First-principles data

pyrite-type RuS$_{2}$ (space group Pa-3) | G0W0@r2SCAN (with r2SCAN's spin-orbit coupling added) | calculated E$_{g}$^dir (G0W0+SOC): 1.53 eV | calculated difference between the direct and fundamental band gaps (G0W0+SOC): 0.21 eV
CaMn$_{4}$O$_{5}$ (space group I-4) | r2SCAN+U, quasi-harmonic to first order | r2SCAN+U mean linear CTE at 300 K: 1.8 ×10⁻⁶ K⁻¹ | mean α$_{L}$ (r²SCAN+U, 300–1000 K): 3.2 ×10⁻⁶ K⁻¹ | mean Grüneisen coefficient at 300 K using Hubbard-corrected r2SCAN: 0.23 | isochoric thermal pressure coefficient γ$_{V}$ at 300 K from r2SCAN with a Hubbard U correction: 0.57 MPa/K
In$_{2}$S$_{5}$Te (space group Pnma), carriers: electrons | HSE | minimum vertical separation between the two lowest conduction bands near the CBM (HSE06, up to 5 eV): 0.00 eV | limited conduction-band DOS effective mass from HSE06: 0.70 m_0
GaN$_{3}$W (space group Cc), (100) surface plane | r²SCAN (remark: may be polar) | surface formation energy: 1.5 J/m^2